Relaxed structures from a DFT study of the aqueous equilibrium [Cd(C6H4O2)(H2O)3] ⇌ [Cd(C6H4O2)(OH)(H2O)2]⁻ + H⁺; ligand, in any protonation state: catecholate

They can include metastable forms and fragments. Learned potentials proposed many of the starting structures.

A dissolved species (6 C, 1 Cd, 7 H and 4 O atoms, charge -1, singlet), relaxed in B3LYP-D4 in a continuum of water:
18
pbc="F F F"
Cd 1.697 1.513 -1.137
O 1.154 -0.578 -1.274
C 0.32 -0.94 -0.289
C -0.15 -2.26 -0.182
C -1.025 -2.649 0.844
C -1.444 -1.71 1.79
C -0.984 -0.387 1.706
C -0.109 0.026 0.688
O 0.326 1.293 0.605
H 0.184 -2.988 -0.928
H -1.374 -3.684 0.897
H -2.126 -1.998 2.595
H -1.305 0.358 2.441
O 3.008 2.956 -1.859
O -0.653 2.647 -1.523
H 3.712 2.502 -2.346
H -0.629 2.289 -0.603
H -0.599 3.61 -1.424

A dissolved species (6 C, 1 Cd, 5 H and 3 O atoms, charge -1, singlet), relaxed in B3LYP-D4 in a continuum of water:
15
pbc="F F F"
Cd 1.611 -2.087 -1.256
O 1.754 -0.051 -0.519
C 0.574 0.354 -0.027
C 0.408 1.639 0.515
C -0.827 2.065 1.03
C -1.922 1.199 1.008
C -1.779 -0.09 0.472
C -0.554 -0.539 -0.049
O -0.419 -1.77 -0.56
H 1.273 2.31 0.527
H -0.923 3.072 1.446
H -2.89 1.517 1.405
H -2.631 -0.777 0.449
O 2.715 -3.593 -2.148
H 3.611 -3.252 -2.294

A dissolved species (6 C, 1 Cd, 13 H and 7 O atoms, charge -1, singlet), relaxed in B3LYP-D4 in a continuum of water:
27
pbc="F F F"
Cd -0.169 -0.724 -1.642
O 1.196 -0.314 1.339
C 0.252 0.503 1.834
C 0.156 0.727 3.22
C -0.82 1.561 3.784
C -1.74 2.196 2.946
C -1.67 1.988 1.561
C -0.696 1.158 0.965
O -0.656 1.021 -0.361
H 0.885 0.222 3.864
H -0.856 1.708 4.867
H -2.513 2.851 3.359
H -2.387 2.481 0.896
O 0.356 0.712 -3.581
O 0.021 -2.292 0.201
O -2.05 -1.351 -2.542
O 1.082 -2.44 -2.923
O 2.094 -0.056 -1.048
H 0.755 1.543 -3.277
H -0.47 0.981 -4.015
H 0.526 -1.597 0.753
H 0.669 -2.98 -0.014
H -1.859 -2.124 -3.092
H 1.678 -2.916 -2.323
H 1.673 -1.998 -3.553
H 1.816 -0.078 -0.062
H 2.727 -0.782 -1.157

A dissolved species (6 C, 1 Cd, 9 H and 5 O atoms, charge -1, singlet), relaxed in B3LYP-D4 in a continuum of water:
21
pbc="F F F"
Cd 1.304 -1.361 -1.744
O 0.569 0.677 -0.934
C -0.094 0.615 0.223
C -1.491 0.497 0.33
C -2.114 0.427 1.585
C -1.352 0.468 2.756
C 0.045 0.581 2.675
C 0.659 0.651 1.428
O 2.021 0.752 1.32
H -2.084 0.463 -0.588
H -3.202 0.337 1.642
H -1.836 0.412 3.735
H 0.661 0.612 3.577
O 0.234 -2.749 -0.583
O 2.969 -1.123 -2.995
O -0.58 -0.222 -3.165
H -0.434 -2.235 -0.104
H 3.052 -0.174 -3.174
H -0.354 0.374 -2.404
H 2.209 0.803 0.362
H -0.182 0.195 -3.945

A dissolved species with 12 outer waters (6 C, 1 Cd, 31 H and 16 O atoms, charge -1, singlet), relaxed in B3LYP-D4 in a continuum of water:
54
pbc="F F F"
Cd 0.443 -0.031 -0.138
O -0.082 -2.024 -0.966
C -0.24 -2.937 0.015
C -0.632 -4.253 -0.27
C -0.784 -5.202 0.751
C -0.541 -4.838 2.078
C -0.149 -3.526 2.381
C 0.005 -2.563 1.372
O 0.383 -1.301 1.663
H -0.816 -4.525 -1.313
H -1.09 -6.222 0.503
H -0.654 -5.569 2.883
H 0.046 -3.23 3.415
O 1.804 1.317 -1.059
O -1.399 1.339 0.006
H 2.56 0.785 -1.383
H -1.948 1.189 0.826
H -1.07 2.277 0.093
O 3.811 -0.477 -2.041
H 3.193 -1.223 -2.247
H 4.16 -0.197 -2.9
O -1.887 -1.805 -2.876
H -1.198 -1.949 -2.162
H -1.479 -2.133 -3.691
O -0.877 -0.229 3.732
H -0.37 -0.64 2.973
H -0.234 0.332 4.19
O 2.148 3.185 0.725
H 2.114 2.463 0.016
H 2.762 3.853 0.387
O 0.36 2.241 -3.11
H 0.926 1.89 -2.361
H -0.486 1.742 -3.038
O -2.752 1.194 2.319
H -2.607 2.155 2.486
H -2.097 0.725 2.893
O -0.35 4.709 -2.258
H -1.202 4.923 -2.667
H -0.101 3.816 -2.628
O 2.051 -2.537 -2.47
H 1.743 -2.593 -3.387
H 1.229 -2.356 -1.93
O -0.466 3.844 0.336
H 0.494 3.685 0.528
H -0.487 4.246 -0.568
O -2.258 3.936 2.42
H -1.805 4.281 3.204
H -1.593 3.994 1.692
O 2.83 -1.101 2.745
H 1.916 -1.196 2.366
H 2.764 -1.467 3.639
O -2.081 0.951 -2.672
H -2.023 -0.026 -2.8
H -1.984 1.078 -1.703

A dissolved species with 12 outer waters (6 C, 1 Cd, 29 H and 15 O atoms, charge -1, singlet), relaxed in B3LYP-D4 in a continuum of water:
51
pbc="F F F"
Cd -0.836 -0.839 0.01
O -0.905 1.286 0.761
C -1.912 1.407 1.647
C -2.322 2.661 2.122
C -3.363 2.784 3.054
C -4.01 1.638 3.523
C -3.617 0.375 3.057
C -2.579 0.231 2.123
O -2.205 -0.988 1.686
H -1.804 3.549 1.748
H -3.662 3.774 3.408
H -4.823 1.718 4.251
H -4.119 -0.529 3.414
O 0.797 -1.641 -1.055
H 1.151 -0.837 -1.486
O 3.282 1.464 -0.324
H 3.859 0.656 -0.247
H 3.888 2.215 -0.404
O -2.385 -0.247 -1.703
H -2.049 0.635 -1.966
H -2.315 -0.829 -2.504
O 0.375 -2.718 -3.461
H 0.498 -2.408 -2.516
H 0.877 -2.044 -3.973
O 1.525 1.444 1.871
H 0.622 1.422 1.452
H 2.152 1.481 1.116
O 2.644 -2.392 0.699
H 1.941 -2.13 0.033
H 2.354 -1.961 1.54
O -0.945 2.171 -1.703
H -1.114 3.116 -1.826
H -0.966 2.001 -0.713
O 1.458 0.901 -2.309
H 2.125 1.188 -1.643
H 0.64 1.417 -2.126
O 1.706 -0.535 -4.627
H 1.685 0.024 -3.812
H 2.646 -0.663 -4.822
O -0.692 -2.113 3.553
H -1.293 -1.741 2.844
H -0.699 -3.071 3.413
O 4.692 -0.822 -0.041
H 3.96 -1.453 0.217
H 5.045 -1.168 -0.874
O 1.816 -1.068 2.972
H 0.917 -1.412 3.185
H 1.679 -0.16 2.604
O -2.195 -1.969 -3.785
H -2.279 -1.552 -4.656
H -1.245 -2.27 -3.729

A dissolved species with 12 outer waters (6 C, 1 Cd, 33 H and 17 O atoms, charge -1, singlet), relaxed in B3LYP-D4 in a continuum of water:
57
pbc="F F F"
Cd 0.452 0.155 0.262
O -0.297 -1.705 -0.81
C -1.191 -2.35 -0.039
C -2.069 -3.309 -0.567
C -2.994 -3.978 0.25
C -3.05 -3.689 1.616
C -2.182 -2.732 2.162
C -1.251 -2.054 1.361
O -0.41 -1.139 1.873
H -2.014 -3.528 -1.637
H -3.665 -4.722 -0.187
H -3.765 -4.205 2.262
H -2.216 -2.496 3.23
O 2.081 0.821 -1.026
O -1.453 1.491 -0.068
H 2.375 1.682 -0.694
H -1.806 1.866 0.782
H -1.167 2.261 -0.618
O 1.28 1.579 2.022
H 0.612 1.483 2.737
H 1.189 2.485 1.632
O 1.127 3.91 0.632
H 0.743 4.695 1.05
H 0.607 3.776 -0.193
O -0.797 0.715 3.641
H -0.74 -0.1 3.049
H -0.833 0.402 4.556
O 0.672 1.374 -3.168
H 0.037 0.621 -3.234
H 1.269 1.133 -2.389
O 3.843 -0.94 -0.298
H 4.672 -0.843 -0.789
H 3.216 -0.223 -0.653
O 2.064 -3.069 -0.856
H 2.738 -2.381 -0.672
H 1.205 -2.576 -0.852
O -1.058 -0.794 -3.119
H -1.013 -1.477 -3.803
H -0.758 -1.233 -2.259
O -0.348 3.371 -1.676
H -0.855 4.025 -2.18
H -0.01 2.702 -2.334
O 2.109 1.74 -5.464
H 1.577 1.618 -4.638
H 1.806 2.585 -5.829
O -2.424 2.399 2.292
H -1.88 1.835 2.898
H -2.147 3.309 2.476
O 3.554 -0.068 2.33
H 3.749 -0.365 1.412
H 2.835 0.591 2.229
O -3.296 0.264 -1.798
H -2.735 0.703 -1.123
H -2.633 -0.159 -2.384
O 1.799 -2.159 3.087
H 0.978 -1.823 2.647
H 2.469 -1.475 2.871
